amorphous HfO2 with 6.7 OH per nm², C atom (bonded to H and 2 N) of intact adsorbed imidazole, coverage 0.84 per nm²; HSE06 ΔSCF on r2SCAN+rVV10 geometries (remark: its lab check passed, but had no case like this; one small patch, and a learned potential made the glass); core-level C 1s binding energy (from the vacuum level of the adsorbate-free surface, calibrated to one measured line): 291.31 eV
freestanding (100)-oriented HfO₂ thin film 6 cation layers thick, cut from the ferroelectric orthorhombic Pca2_1 phase, polar axis along c, 1×2 supercell, clean surfaces, 2 Gd substituting for Hf in the outermost cation layer, 1 O vacancy, both per 51 Å² supercell; LDA on r2SCAN+rVV10 geometries (remark: not checked against measurements; the doped film is only metastable); solution energy (taking up bixbyite Gd2O3 and giving off monoclinic HfO2): -0.151 eV per Gd; change on doping in the vacuum-level step (face near the dopants minus far face): -0.96 eV
amorphous TiO2 with 4.1 OH per nm², reaction [C2H3O2]* + HfCl4 → Cl* + [C2H3O2]HfCl3* at a full inhibitor layer of acetic acid (bound by AcOH + OH* → C2H3O2* + H2O; 4.1 per nm²), less one molecule per cell,, 1.46 nm² cell; r2SCAN+rVV10 (remark: one patch of a glass that a learned potential made); Bader charge of the reacting Ti atom at the transition state: 2.26 e; Bader charge of the reacting O atom at the transition state: -1.28 e; Bader charge of the reacting Hf atom at the transition state: 2.56 e; Bader charge of the reacting Cl atom at the transition state: -0.62 e
F at the coincidence interface of Mo(110) with β-Si3N4(0001), substituting for Mo on the interface plane, one solute atom per 1.05 nm², matched at 15:2 surface cells, rotated by 19.5°, Si3N4 strained by 3.6% and 1.5%; r²SCAN (remark: not checked against measurements; an idealized interface, with no sites tried inside the Si3N4; a lower, rearranged form isn't counted; the solute relaxes over 1 Å off that site); segregation energy from a substitutional site in bulk Mo (negative if bound): -3.85 eV
clean W(110) surface, methoxo(methyl)bis(methylcyclopentadienyl)hafnium adsorbed on a full inhibitor layer of butanal (bound by butanal → C4H7O* + ½ H2; 4.0 per nm²), 1.48 nm² supercell; r2SCAN+rVV10; shortest distance from the molecule's H to an inhibitor's H: 2.10 Å; height of the precursor's Hf above the undisturbed layer's top heavy atom: 2.9 Å; net Bader charge of the adsorbed molecule: 0.01 e
elementary step Ti(CH₂)Cl₃* → TiCl₃* + CH₂* on TiN(100) with mixed N/Ti termination; harmonic transition-state theory on r2SCAN+rVV10//rev-vdW-DF2 (remark: the same calculation in rev-vdW-DF2 missed its lab check on barriers; an earlier saddle may be higher); log10 of the forward rate constant in s⁻¹ (200 °C): -11.1; log10 of the forward rate constant in s⁻¹ (300 °C): -6.9; log10 of the forward rate constant in s⁻¹ (400 °C): -3.9; log10 of the backward rate constant in s⁻¹ (300 °C, per site at unit coverages): 7.2
single gas-phase pair of neutral Sc and Zn atoms, lowest-lying state found, taken as positive with the positive pole at Zn; scalar-relativistic r2SCAN; dipole moment (0.2 Å apart): 1.14 D; dipole moment (0.25 Å apart): 1.06 D; dipole moment (0.3 Å apart): -1.10 D; dipole moment (0.35 Å apart): -1.95 D; dipole moment (0.4 Å apart): -3.76 D; dipole moment (0.45 Å apart): -2.33 D
amorphous InGaZnO₄, O atom (neighbours Ga at 1.85 Å (which has 4 O), Zn at 1.94 Å (4 O), Ga at 1.95 Å (5 O)), defect-free, melt-quenched sample 8, broadened by 1 eV, energy scale aligned to the experimental peak of ZnO; r2SCAN with half a core hole (remark: such values missed their lab check; a learned potential made the glass); onset of the O K-edge absorption (where the cross-section reaches 0.25 Mb): 532.25 eV; centroid of the O K-edge absorption (over 528 to 548 eV): 539.28 eV; peak energy of the O K-edge absorption (1st of 2 peaks): 537.5 eV; peak energy of the O K-edge absorption (2nd of 2 peaks): 539.2 eV